Calculated properties

At the DFT (r2SCAN) level, the Ca–Si complex (CaLa–SiAl) in rhombohedral lanthanum aluminum oxide (charge 0, C1 symmetry, atom: the defect's Si, with 6 O as neighbours) shows an Einstein frequency along the stiffest axis (all other atoms fixed) of 490 cm-1, a single-atom vibrational frequency along the axis of intermediate stiffness with all other atoms frozen of 487 cm-1 and an Einstein-oscillator wavenumber ν̃_E for one atom vibrating along its axis of smallest force constant in an otherwise rigid lattice of 475 cm-1.